Computed values

Compound	System	Functional	Remark	Adsorption energy for molecular (undissociated) adsorption, negative if favorable [eV]
amorphous SiO2 with 4.1 OH per nm²	W(CO)6 adsorbed on a full inhibitor layer of (dimethylamino)trimethylsilane (bound by SiMe3(NMe2) + H* → SiC3H9* + C2H7N; 2.8 per nm²), 1.45 nm² cell	optB88-vdW//r²SCAN+rVV10	not checked against measurements; one patch of a glass that a learned potential made; the slab has a lower form	-0.74
β-Si3N4(0001) with surface group densities of 6.0 nm⁻² (OH) and 6.0 nm⁻² (NH)	bis(ethylcyclopentadienyl)ruthenium adsorbed, supercell area of 1.50 nm²	rev-vdW-DF2//r²SCAN+rVV10	not checked against measurements; the slab has a lower form	-0.77
bare tungsten(110)	Mo(CO)6 adsorbed on a full inhibitor layer of butylphosphonic acid (bound by BuPO3H2 → PC4H10O3* + ½ H2; 5.4 per nm²), supercell area of 1.48 nm²	optB88-vdW//r²SCAN+rVV10	not checked against measurements	-0.68
bare ruthenium(0001)	dicarbonyl(cyclopentadienyl)(ethyl)ruthenium adsorbed on a full inhibitor layer of acetic acid (bound by AcOH → C2H3O2* + ½ H2; 7.6 per nm²), less one molecule per cell,, supercell area of 1.57 nm²	optB88-vdW//r²SCAN+rVV10	not checked against measurements	-0.64
amorphous Al2O3 with 7.2×10¹⁴ OH/cm²	WF6 adsorbed on a full inhibitor layer of aniline (bound by aniline + OH* → C6H6N* + H2O; 4.5 per nm²), less one molecule per cell,, supercell area of 1.11 nm²	rev-vdW-DF2//r²SCAN+rVV10	not checked against measurements; one patch of a glass that a learned potential made; the slab has a lower form	-0.52